Calculated properties

compound & space group & method & result \\
\hline
Ca$_{2}$RhGa$_{2}$ intermetallic & C2/m & r²SCAN & unscreened Drude plasma frequency ħω_p 3.06 eV; minimum principal-axis bare plasma energy ħω_p,min 1.95 eV; lowest plasmon energy 12.65 eV; −ε′/ε″ (633 nm) 0.31; total solar absorptance of an opaque surface 41 %; T$_{vis}$ of a 10 nm film 32 % \\
perovskite cadmium titanium oxide & Pnma & r²SCAN & effective mass of electrons 1.10 m₀ \\